Computed values

compound & functional & remark & activation barrier relative to the adsorbed reactant [eV] \\
\hline
dissociation of adsorbed SiF$_4$ into adsorbed SiF$_3$ and F on Mo(321) & RPBE//rev-vdW-DF2 & the saddle is mainly another motion than the bond's breaking; the reactant is unbound in this method, so this means little & 0.26 \\
surface reaction cyclo[C(CH$_2$CH$_3$)CHCH(O)CHCH](ads) → EtCp(ads) + O(ads) on Ru(10$\bar{1}$1) & RPBE//rev-vdW-DF2 & - & 0.25 \\